r2SCAN run on HfTiGe₄ in Amm2 finished: average Bader volume of Hf = 14.1 Å3, average Bader volume of Ti = 10.8 Å3, average Bader volume of Ge = 19.2 Å3
r2SCAN run on TiV₂Al in F-43m finished: average Bader volume of Ti = 12.2 Å3, average Bader volume of V = 15.3 Å3, average Bader volume of Al = 17.9 Å3
r2SCAN run on Hf4GaSiC2 in P-6m2 finished: average Bader volume of Hf = 13.2 Å3, average Bader volume of Ga = 23.6 Å3, average Bader volume of Si = 22.5 Å3, average Bader volume of C = 13.8 Å3
r2SCAN run on Ti₅Ta₂Nb₅ in C2/m finished: average Bader volume of Ti = 12.7 Å3, average Bader volume of Ta = 21.4 Å3, average Bader volume of Nb = 21.2 Å3
r2SCAN run on zinc orthotellurate in C2/c finished: average Bader volume of Zn = 9.9 Å3, average Bader volume of Te = 8.5 Å3, average Bader volume of O = 12.8 Å3
r2SCAN run on Ba3MgSn3 in C2/m finished: average Bader volume of Ba = 32.3 Å3, average Bader volume of Mg = 10.9 Å3, average Bader volume of Sn = 49.9 Å3
r2SCAN run on LaPdZn in Pnma finished: average Bader volume of La = 22.4 Å3, average Bader volume of Pd = 24.4 Å3, average Bader volume of Zn = 17.8 Å3
r2SCAN+U+rVV10 run on Tl₃Mn₂I₈ in C2/m finished: average Bader volume of Tl = 31.8 Å3, average Bader volume of Mn = 16.5 Å3, average Bader volume of I = 51.3 Å3
r2SCAN run on VFeIr2 in P4/mmm finished: average Bader volume of V = 8.8 Å3, average Bader volume of Fe = 10.0 Å3, average Bader volume of Ir = 17.3 Å3
r2SCAN+rVV10 run on Ba₂Sn₂Sb₂P in C2/m finished: average Bader volume of Ba = 28.8 Å3, average Bader volume of Sn = 27.8 Å3, average Bader volume of Sb = 42.7 Å3, average Bader volume of P = 31.8 Å3
r2SCAN run on SrPd₈P₂ in C2/m finished: average Bader volume of Sr = 17.0 Å3, average Bader volume of Pd = 16.8 Å3, average Bader volume of P = 13.7 Å3
r2SCAN run on TmIn in Pm-3m finished: average Bader volume of Tm = 18.7 Å3, average Bader volume of In = 31.7 Å3